Simulation summary

| Formula | Space group | System | Functional | Calculated smallest direct gap [eV] |
|---|---|---|---|---|
| ordered Hf<sub>0.5</sub>Zr<sub>0.5</sub>S<sub>2</sub> | - | sheet, uniaxial strain ε<sub>xx</sub> = +1.6%, x ∥ shortest lattice vector | HSE06@PBE | 2.144 |
| Sr2TiSnO6 | P4/mmm | at 8 GPa | LDA | 3.233 |
| GeSi<sub>2</sub>N<sub>4</sub> | R3m | - | HSE06 | 3.981 |
| ordered Hf<sub>0.5</sub>Zr<sub>0.5</sub>O<sub>2</sub> | P-4m2 | ε<sub>biax</sub> = -0.8% in the (001) plane | HSE06@PBE | 6.466 |